Crystal & Space group & System & Theory & Remark & Substitution energy [eV] \\
\hline
Sc4Al3N7 & C2/m & Ge substituting for Al (site 1 of 2), 1 in 9 & r2SCAN & - & 3.93 \\
ordered InP$_{0.75}$Sb$_{0.25}$ & P1, no. 1 & Ge atom occupying a Sb lattice site ($\mathrm{Ge_{Sb}}$) (site 1 of 2), on 1 of 4 sublattice sites & r2SCAN & doubtful & 0.59 \\
C15 Co$_2$Ti & Fd$\bar{3}$m, no. 227 & La atom occupying a Ti lattice site ($\mathrm{La_{Ti}}$), on 1 of 8 sublattice sites & SOGGA & - & 1.71 \\
Zn$_3$Mg$_3$S$_2$Te$_4$ & P1, no. 1 & Cu atom occupying a Mg lattice site ($\mathrm{Cu_{Mg}}$) (next to 2 S and 2 Te), on 1 of 9 sublattice sites & r2SCAN+D3(BJ)-ATM & doubtful: it includes the strain energy of another functional's geometry & 2.81 \\
Al$_3$NP$_2$ & Imm2, no. 44 & C atom occupying a N lattice site ($\mathrm{C_{N}}$), on 1 of 9 sublattice sites & MACE-MPA-0 (machine-learned potential) & - & 2.60 \\
MgPtAl5 & P4/mmm & Pb substituting for Al (11-fold site), 1 in 20 & r2SCAN & - & 1.42 \\
wolframite-type nickel(II) tungstate & - & Au atom occupying a Ni lattice site ($\mathrm{Au_{Ni}}$), on 1 of 4 sublattice sites & optPBE-vdW & not the ground state; doubtful: it includes the strain energy of another functional's geometry & 3.21 \\
InNiCoHf & F$\bar{4}$3m, no. 216 & Pd atom occupying a Ni lattice site ($\mathrm{Pd_{Ni}}$), on 1 of 8 sublattice sites & HSE06 & - & -0.66 \\